## the reaction SiH2I2* → SiH2I* + I* on Ni-terminated δ-Ni2Si(100) (axes b < a < c) precovered with 2.9 PF3 per nm², 1.05 nm² cell
harmonic transition-state theory on r²SCAN+rVV10//rev-vdW-DF2 results
remark: the same calculation in rev-vdW-DF2 missed its lab check on clean surfaces' barriers; the layer rearranges into a higher form than its reference, and a lower one may exist
300 °C reverse rate constant per site at unit coverages, log10(k/s⁻¹): 1.4
log10 of the reactive sticking coefficient at 300 °C, neglecting site blocking by the layer: 0.0

## reaction SiHCl₃* → SiHCl₂* + Cl* on Si-terminated tetragonal MoSi₂(112) precovered with 2.4 (CH₃)₃CN per nm², simulation cell of 1.65 nm² in the surface plane
harmonic transition-state theory on rev-vdW-DF2 results
remark: this method missed its lab check on clean surfaces' barriers; the layer rearranges into a higher form than its reference, and a lower one may exist; the barrier may be too low, as DFT didn't follow the whole path
300 °C reverse rate constant per site at unit coverages, log10(k/s⁻¹): -7.9

## CH₂N* → CH₂* + N*, Al/Cu-terminated η2-CuAl(001), axes b < c < a
harmonic transition-state theory on RPBE//rev-vdW-DF2 results
remark: a structure isn't fully relaxed; a lower minimum than the products' lies just after the saddle
300 °C reverse rate constant per site at unit coverages, log10(k/s⁻¹): -1.8

## reaction Ir(MeCp)(chd)* + H* → Ir(chd)* + MeCpH* on Ir(100), MeCpH: 1-methylcyclopentadiene, chd: 1,3-cyclohexadiene
harmonic transition-state theory on optB88-vdW//rev-vdW-DF2 results
remark: the same calculation in rev-vdW-DF2 missed its lab check on barriers; the saddle is only one stage's, and another may be higher; the barrier may be far too high, as the path may not begin at the reactant's lowest pose; DFT didn't follow the whole path
300 °C reverse rate constant per site at unit coverages, log10(k/s⁻¹): -1.2

## Al(CH₃)₃F* dissociation into Al(CH₃)₂F* and CH₃* on Mo(321)
harmonic transition-state theory on r²SCAN+rVV10//rev-vdW-DF2 results
remark: the same calculation in rev-vdW-DF2 missed its lab check on barriers
300 °C reverse rate constant per site at unit coverages, log10(k/s⁻¹): 0.1

## the reaction Cu(hfac)2* + H* → Cu(hfac)* + Hhfac* on Al/Cu-terminated θ-CuAl2(101), Hhfac: hexafluoroacetylacetone (enol), hfac: hexafluoroacetylacetonate
harmonic transition-state theory on r²SCAN+rVV10//rev-vdW-DF2 results
remark: the same calculation in rev-vdW-DF2 missed its lab check on barriers; the barrier may be far too high, as the path may not begin at the reactant's lowest pose; only an estimate, as no saddle converged
300 °C reverse rate constant per site at unit coverages, log10(k/s⁻¹): -7.2

## reaction Rh(C2H4)2(Cp)* → Rh(cyclo[CCHCHCHCH])(C2H4)2* + H* on Al/Rh-terminated RhAl(110)
harmonic transition-state theory on r²SCAN+rVV10//rev-vdW-DF2 results
remark: the same calculation in rev-vdW-DF2 missed its lab check on barriers; an adsorbate's ring lies on the surface, and has nearly left its metal
300 °C reverse rate constant per site at unit coverages, log10(k/s⁻¹): -2.9

## reaction Rh(EtCp)(CO)2* + H* → Rh(CO)2* + EtCpH* on Rh(111), EtCpH: 1-ethylcyclopentadiene
harmonic transition-state theory on RPBE//rev-vdW-DF2 results
remark: a ligand is bound by another atom than usual; the path may rise further; only an estimate, as no saddle converged
300 °C reverse rate constant per site at unit coverages, log10(k/s⁻¹): 4.5

## reaction Ru(cymene)(tmm)* + O* → Ru(cyclo[C(C(CH3)2)CHCHC(CH3)CHCH])(tmm)* + OH* on Ru(0001), cymene: p-cymene, tmm: trimethylenemethane
harmonic transition-state theory on optB88-vdW//rev-vdW-DF2 results
remark: the same calculation in rev-vdW-DF2 missed its lab check on barriers; an adsorbate's ring lies on the surface, and has nearly left its metal; only an estimate, as no saddle converged
300 °C reverse rate constant per site at unit coverages, log10(k/s⁻¹): -18.6

## SiH₂SiH₂* → 2 SiH₂* on O-precovered, Si-terminated Mo₃Si(110) (5.9 O nm⁻²), simulation cell of 1.35 nm² in the surface plane
harmonic transition-state theory on rev-vdW-DF2 results
remark: this method missed its lab check on clean surfaces' barriers; the layer rearranges into a higher form than its reference, and a lower one may exist; the saddle has no imaginary mode on a rigid slab
300 °C reverse rate constant per site at unit coverages, log10(k/s⁻¹): 8.0

## the reaction SiH3CH3* → CH3* + SiH3* on Ru/Si-terminated CsCl-type RuSi(110) precovered with 14.4 Si per nm², 0.97 nm² cell
harmonic transition-state theory on RPBE//rev-vdW-DF2 results
remark: the surface itself rearranges; the layer rearranges into a higher form than its reference, and a lower one may exist
300 °C reverse rate constant per site at unit coverages, log10(k/s⁻¹): -11.5

## the reaction Si3H8* → SiH3SiH2* + SiH3* on Co/Si-terminated CoSi(100) precovered with 1.9 (EtCp) per nm², 1.56 nm² cell
harmonic transition-state theory on optB88-vdW//rev-vdW-DF2 results
remark: the same calculation in rev-vdW-DF2 missed its lab check on clean surfaces' barriers
300 °C reverse rate constant per site at unit coverages, log10(k/s⁻¹): 1.3
log10 of the reactive sticking coefficient at 300 °C, neglecting site blocking by the layer: 0.0

## reaction Si3H8* → SiH3SiH2* + SiH3* on Ni/Si-terminated NiSi(111) precovered with 1.9 (EtCp) per nm², simulation cell of 1.54 nm² in the surface plane
harmonic transition-state theory on RPBE//rev-vdW-DF2 results
remark: the barrier may be too high, as the path starts above the reactants' lowest state; the saddle has no imaginary mode on a rigid slab; an earlier saddle may be higher
300 °C reverse rate constant per site at unit coverages, log10(k/s⁻¹): -8.3
log10 of the reactive sticking coefficient at 300 °C, neglecting site blocking by the layer: -17.7

## the reaction Al(CH3)3F* + WF5* → Al(CH3)2F* + W(CH3)F5* on W(110)
harmonic transition-state theory on rev-vdW-DF2 results
remark: this method missed its lab check on barriers; a bond is so stretched that an adsorbate may be little more than its pieces; a lower path, on which other bonds change too, may exist; the path's real top is probably higher; only an estimate, as no saddle converged; further bonds break past the saddle
300 °C reverse rate constant per site at unit coverages, log10(k/s⁻¹): 8.4

## the reaction SiI3N(C(CH3)(NCH(CH3)2))(CH(CH3)2)* → iPr-amd* + SiI3* on Co/Si-terminated CoSi2(110), iPr-amd: N,N'-diisopropylacetamidinate
harmonic transition-state theory on RPBE//rev-vdW-DF2 results
300 °C reverse rate constant per site at unit coverages, log10(k/s⁻¹): -12.4
log₁₀ of the surface reaction probability per collision from the gas phase at 300 °C: -26.8

## dissociation of adsorbed SiH₂Cl₂ into adsorbed SiHCl₂ and H on the Si-terminated C54-TiSi₂(111) surface precovered with 4.4 CH₃CH(CH₃)O/nm², simulation cell of 1.36 nm² in the surface plane
harmonic transition-state theory on optB88-vdW//rev-vdW-DF2 results
remark: the same calculation in rev-vdW-DF2 missed its lab check on clean surfaces' barriers; the surface itself rearranges; the layer rearranges into a higher form than its reference, and a lower one may exist; an adsorbed state may be short-lived; the layer has a lower arrangement that the search missed; counts from the reactant's rearranged layer; the top may be too high, as its layer is in a higher form than the reactant's; the search may have missed a lower arrangement of the layer; getting through the layer probably has a higher barrier
300 °C reverse rate constant per site at unit coverages, log10(k/s⁻¹): 6.1

## reaction AlH(CH3)2* → Al(CH3)2* + H* on Al-terminated RuAl(100) precovered with 1.9 dmbd per nm², 1.61 nm² cell, dmbd: 2,3-dimethylbutadiene
harmonic transition-state theory on optB88-vdW//rev-vdW-DF2 results
remark: the same calculation in rev-vdW-DF2 missed its lab check on clean surfaces' barriers; the program warned about an electronic state
300 °C reverse rate constant per site at unit coverages, log10(k/s⁻¹): 6.7

## reaction Sc(Me-amd)Cp2* + H* → Sc(Me-amd)(Cp)* + CpH* on Sc/Si-terminated ScSi(010) (axes c < a < b), Me-amd: N,N'-dimethylacetamidinate
harmonic transition-state theory on optB88-vdW//rev-vdW-DF2 results
remark: the same calculation in rev-vdW-DF2 missed its lab check on barriers; the path may rise further; only an estimate, as no saddle converged
300 °C reverse rate constant per site at unit coverages, log10(k/s⁻¹): -4.2

## reaction SiI₂N(CH₃)₂* → SiIN(CH₃)₂* + I* on Si-terminated ZrSi₂(021) (axes c < a < b)
harmonic transition-state theory on r²SCAN+rVV10//rev-vdW-DF2 results
remark: the same calculation in rev-vdW-DF2 missed its lab check on barriers; no saddle was found on the path
300 °C reverse rate constant per site at unit coverages, log10(k/s⁻¹): 2.3

## surface reaction CH₂CCH₂O_ads → CH₂CCH₂_ads + O_ads on single-crystal Co(0001)
harmonic transition-state theory on RPBE//rev-vdW-DF2 results
remark: the program warned about an electronic state
300 °C reverse rate constant per site at unit coverages, log10(k/s⁻¹): 3.3

## reaction Al(CH₃)₃* + ZrI₄* → Al(CH₃)₃I* + ZrI₃* on Al-terminated D023-ZrAl₃(110)
harmonic transition-state theory on optB88-vdW//rev-vdW-DF2 results
remark: the same calculation in rev-vdW-DF2 missed its lab check on barriers; an adsorbate has partly split; close to its periodic image, so may depend on the cell's size; the path's real top is probably higher; only an estimate, as no saddle converged
300 °C reverse rate constant per site at unit coverages, log10(k/s⁻¹): -0.3

## the reaction Hf(NH3)Br* → Hf(NH3)* + Br* on Hf/N-terminated HfN(100)
harmonic transition-state theory on RPBE//rev-vdW-DF2 results
remark: a lower minimum than the products' lies just after the saddle
300 °C reverse rate constant per site at unit coverages, log10(k/s⁻¹): 11.4

## decomposition of Al(CH₃)₃* to Al(CH₃)₂* + CH₃* on PF₃-covered Al/Ni-terminated NiAl(110) at 3.2 PF₃/nm², simulation cell of 0.94 nm² in the surface plane
harmonic transition-state theory on RPBE//rev-vdW-DF2 results
300 °C reverse rate constant per site at unit coverages, log10(k/s⁻¹): 4.7
log10 of the reactive sticking coefficient at 300 °C, neglecting site blocking by the layer: -19.4

## reaction SiH2Cl2* → SiH2Cl* + Cl* on Si-terminated MnP-type RhSi(011) (axes b < a < c) precovered with 8.8 Cl per nm², simulation cell of 1.58 nm² in the surface plane
harmonic transition-state theory on optB88-vdW//rev-vdW-DF2 results
remark: the same calculation in rev-vdW-DF2 missed its lab check on clean surfaces' barriers; the layer rearranges into a higher form than its reference, and a lower one may exist; an adsorbed state may be short-lived
300 °C reverse rate constant per site at unit coverages, log10(k/s⁻¹): 0.0